r²SCAN run on ordered AlAs0.125P0.125Sb0.75 (space group Amm2) finished: excess enthalpy over a mechanical mixture of Pmm2 Al4PSb3 and Pmm2 Al4AsSb3 = 0.230 meV/atom